First-principles data

Ga4NP2As (#115)
functional: GGA-PBEsol
remark: without LO-TO splitting
maximum zone-center phonon frequency (no LO-TO splitting): 451 1/cm